When the (100) surface of CoAg3Cu2 [C2/m] (12.3 Å film) is calculated with HSE12 (remark: doubtful: it includes the strain energy of another functional's geometry), the specific surface energy is 1.1 J/m2.
When the (100) surface of Ti4InGa [C2/m] (13.5 Å film) is calculated with SevenNet-0 (machine-learned potential), the specific surface energy is 2.0 J/m2.
When orthorhombic HfTa5W6(001) [Immm] (13.7 Å film) is calculated with r2SCAN+SOC (remark: doubtful: it includes the strain energy of another functional's geometry), the specific surface energy is 3.1 J/m2.
We ran r2SCAN+rVV10 on tetragonal CaPt2Ga2(100) [I4/mmm] (4.1 Å film) and found that its specific surface energy is 1.3 J/m2.
When the (101) surface of Co2TlSe2 [I4/mmm] (3.6 Å film) is calculated with r²SCAN (remark: doubtful), the specific surface energy is 0.5 J/m2.
We ran HSE on the (0001) surface of trigonal SnTe2 (tin ditelluride) [P-3m1] (11.3 Å film) (remark: doubtful: it includes the strain energy of another functional's geometry) and found that its specific surface energy is 0.0 J/m2.
When the (010) surface of MgNiIn [Pnma] (8.6 Å film) is calculated with SevenNet-l3i5 (machine-learned potential), the specific surface energy is 0.7 J/m2.
When rhombohedral Y2Pd6B(0001) [R-3m] (9.3 Å film) is calculated with r²SCAN, the specific surface energy is 1.4 J/m2.
We ran GGA-PBEsol on monoclinic ordered Cd0.75Hg0.25Se0.25Te0.75(010) [Cm] (4.5 Å film) and found that its specific surface energy is 0.2 J/m2.
When thortveitite-type manganese(II) pyroarsenate(110) (10.4 Å film) is calculated with HSE (remark: not the ground state), the specific surface energy is 0.4 J/m2.
When monoclinic Ba4SbI5(100) [C2/m] (10.1 Å film) is calculated with r²SCAN, the specific surface energy is 0.1 J/m2.
We ran PET-OMat-S (machine-learned potential) on tetragonal La2NiGa10(101) [I4/mmm] (12.7 Å film) and found that its specific surface energy is 0.8 J/m2.
When the (100) surface of CsCuBr3 [I4/mmm] (14.6 Å film) is calculated with TM (remark: doubtful: it includes the strain energy of another functional's geometry), the specific surface energy is 0.2 J/m2.
We ran GGA-PBEsol on orthorhombic Hf2Ga2Al(100) [Fdd2] (9.3 Å film) and found that its specific surface energy is 1.9 J/m2.
When orthorhombic MoRu3Ni2(010) [Amm2] (5.3 Å film) is calculated with PET-OMat-S (machine-learned potential), the specific surface energy is 2.7 J/m2.
We ran r2SCAN+D3(BJ)-ATM on monoclinic ordered Cs0.5Rb0.5InO(010) [Cm] (7.1 Å film) (remark: doubtful: the cells may differ in a second way, such as a distortion that only some of them made, so their differences needn't come from the stated change) and found that its specific surface energy is 0.3 J/m2.
We ran PET-MAD-S 1.6 (machine-learned potential) on monoclinic In2Cu2Sn(001) [C2/c] (8.6 Å film) and found that its specific surface energy is 1.0 J/m2.
When orthorhombic YScGa(100) [Pnma] (7.6 Å film) is calculated with DFT-LDA (remark: doubtful: it includes the strain energy of another functional's geometry), the specific surface energy is 1.5 J/m2.
When tetragonal LaYAgAl(110) [P4mm] (5.0 Å film) is calculated with HSE (remark: doubtful: it includes the strain energy of another functional's geometry), the specific surface energy is 1.0 J/m2.
When monoclinic ordered Ga0.5Al0.5As0.5Sb0.5(010) [Cm] (10.6 Å film) is calculated with DFT-LDA (remark: doubtful: it includes the strain energy of another functional's geometry), the specific surface energy is 0.6 J/m2.
When monoclinic Na2ZnPH(100) [P2_1/m] (6.0 Å film) is calculated with HSE, the specific surface energy is 0.3 J/m2.
When monoclinic Nb3CN2(110) [P2_1] (8.8 Å film) is calculated with r2SCAN+D3(BJ), the specific surface energy is 3.4 J/m2.
We ran r2SCAN+rVV10 on tetragonal CaIrNiP2(100) [I-4m2] (7.9 Å film) and found that its specific surface energy is 1.3 J/m2.
We ran r²SCAN on the (110) surface of BeCdSe2 [Pmc21] (13.5 Å film) and found that its specific surface energy is 0.3 J/m2.